crystal & symmetry & system & method & result & lab value \\
\hline
HfTiWN3 & P3m1 & - & DFT (PBE) & E_form -1.05 eV per atom & - \\
Ge3Si5 & Cm & -1.5% biaxial strain in the (100) plane & GFN1-xTB (tight binding) & calculated smallest direct gap 0.466 eV & - \\
Rb2PtC2 & P-3m1 & - & r2SCAN meta-GGA & B0 40 GPa & - \\
Sc4AlGaN6 & C2/m & - & DFT (PBE) & volume 10.7 A^3/atom & - \\
Fe5Ni3 & C2 & -3% [010] uniaxial strain & DFT (PBEsol) & lattice parameter a 4.920 Å; unit-cell edge length b 14.26 Å; unit-cell edge length c 2.465 Å; density 8.741 g cm⁻³; average distance from each atom to its closest neighbor 2.444 Å; d_min(Fe–first shell) 2.422 Å & - \\
NiW2 & Fm-3m & - & DFT-LDA & volume 15.2 A^3/atom & - \\
Sc3SbSe3Te3 & Pm & - & PBE+D3(BJ) & volume 26.9 A^3/atom & - \\
demicheleite-(Br) (BiSBr) & Pnma & - & PBE+D3 & calculated energy band gap 1.75 eV & optical gap = 1.96 eV (optical absorption) \\